The substitutional Ru-Cl pair (both on Cu sites) in cubic Cu (space group Fm-3m) (supercell size: 108 sites) was studied in r²SCAN (remark: not checked against measurements; the interaction reaches far, so further shells and periodic images may matter; only an order of magnitude, with no vibrational entropy), where its base-10 logarithm of the mass-action constant for pair formation at 100 °C (dilute solution, concentrations per host atom) equals 2.4 and its base-10 logarithm of the mass-action constant for pair formation at 400 °C (dilute solution, concentrations per host atom) equals 2.0.
The Si_Al + O_i defect complex in cubic Al (space group Fm-3m) (supercell size: 108 sites) was studied in r²SCAN (remark: not checked against measurements; may not be converged with the k-mesh; only an order of magnitude, with no vibrational entropy), where its base-10 logarithm of the mass-action constant for pair formation at 100 °C (dilute solution, concentrations per host atom) equals 1.6 and its base-10 logarithm of the mass-action constant for pair formation at 400 °C (dilute solution, concentrations per host atom) equals 1.4.